Computed values

At the revPBE+D3(BJ) level, GeSiO4 (space group Cmmm, orthorhombic) shows a computed band gap of 2.76 eV.